Simulation summary

LAK on r2SCAN geometries run on amorphous In-Ga-Zn-O (In:Ga:Zn = 1:2:1), Ga atom (bonded to 5 O; 3.68 Å from the defect) at an O vacancy (charge 0; the missing O was bonded to 2 Ga and 1 Zn; nearest metals Zn at 1.6 Å, Ga at 1.7 Å, Ga at 2.3 Å, Ga at 2.8 Å and Zn at 3.7 Å) (remark: such values missed their lab check; a learned potential made the glass) finished: ⁷¹Ga quadrupole coupling constant (C_Q) = -11.7 MHz
LAK on r2SCAN geometries run on amorphous Ga-Zn oxide (Ga:Zn = 5:1), Ga atom (bonded to 4 O; 3.76 Å from the defect) at interstitial H (charge +1; as a hydroxyl; nearest metals Ga at 2.4 Å, Ga at 2.5 Å, Ga at 2.5 Å, Zn at 3.0 Å and Ga at 3.1 Å) (remark: such values missed their lab check; a learned potential made the glass; the sign means little, as η is near 1) finished: ⁷¹Ga quadrupole coupling constant (C_Q) = -30.1 MHz
LAK on r2SCAN geometries run on amorphous In-Ga-O with In:Ga = 1:5, Ga atom (bonded to 4 O; 3.88 Å from the defect) at interstitial H (charge -1; as H on metal; nearest metals Ga at 1.5 Å, Ga at 2.7 Å, Ga at 2.9 Å, In at 3.2 Å and Ga at 3.3 Å) (remark: such values missed their lab check; a learned potential made the glass; usually not the lowest form at this charge; includes a lasting rearrangement of the glass) finished: ⁷¹Ga quadrupole coupling constant (C_Q) = 17.5 MHz
LAK on r2SCAN geometries run on amorphous In-Ga-O with In:Ga = 1:2, Ga atom (bonded to 5 O; to 6 O without the defect; 3.94 Å from the defect) at an O vacancy (charge +2; the missing O was bonded to 1 In and 2 Ga; nearest metals Ga at 2.1 Å, Ga at 2.2 Å, In at 2.9 Å, In at 3.3 Å and Ga at 3.4 Å) (remark: such values missed their lab check; a learned potential made the glass) finished: ⁷¹Ga quadrupole coupling constant (C_Q) = -18.3 MHz
HSE06 on r2SCAN geometries run on amorphous Ga-Zn-O with Ga:Zn = 1:5, Ga atom (bonded to 4 O at 1.81 to 1.94 Å), quenched, defect-free, sample ID 4 (remark: such values missed their lab check; a learned potential made the glass) finished: ⁷¹Ga quadrupole coupling constant (C_Q) = 22.0 MHz
HSE06 on r2SCAN geometries run on amorphous In-Ga-Zn-O (In:Ga:Zn = 10:1:1), Ga atom (bonded to 4 O; 3.40 Å from the defect) at an O vacancy with one H 2.5 Å away (charge -1; as H on metal; the missing O was bonded to 3 In and 1 Ga; the metals nearest to the vacant site are Ga at 1.6 Å, In at 2.1 Å, In at 2.2 Å, In at 2.4 Å and In at 3.6 Å) (remark: such values missed their lab check; a learned potential made the glass; the structure isn't a minimum in HSE06; metals trap two of the electrons, and in HSE06 such forms are almost never as stable as charge +1) finished: ⁷¹Ga quadrupole coupling constant (C_Q) = 13.5 MHz
r2SCAN meta-GGA run on amorphous In-Ga-Zn-O (In:Ga:Zn = 2:3:1), Ga atom (bonded to 4 O; 3.46 Å from the defect) at interstitial H (charge -1; as a hydroxyl; nearest metals In at 2.3 Å, Ga at 2.5 Å, Ga at 2.6 Å, Ga at 2.7 Å and Zn at 3.0 Å) (remark: such values missed their lab check; a learned potential made the glass; metals trap two of the electrons, and in HSE06 such forms are almost never as stable as charge +1; includes a lasting rearrangement of the glass; the sign means little, as η is near 1) finished: ⁷¹Ga quadrupole coupling constant (C_Q) = -14.4 MHz, quadrupole asymmetry parameter η = 0.94
LAK on r2SCAN geometries run on amorphous In-Ga-Zn-O (In:Ga:Zn = 2:1:2), Ga atom (bonded to 5 O; 3.97 Å from the defect) at interstitial H (charge -1; as H on metal; nearest metals Zn at 1.7 Å, Zn at 1.8 Å, In at 3.0 Å, Ga at 3.0 Å and In at 3.2 Å) (remark: such values missed their lab check; a learned potential made the glass; usually not the lowest form at this charge; the sign means little, as η is near 1) finished: ⁷¹Ga quadrupole coupling constant (C_Q) = 16.6 MHz